Computed values

Task: estimate the DFT-PBE result for Zr on the Sc site in C15 ScAl$_{2}$ (Fd$\bar{3}$m, No. 227) (substituted fraction x = 1/8).
Answer: average DOS within approximately ±0.4 eV of the Fermi level 0.514 states/eV per atom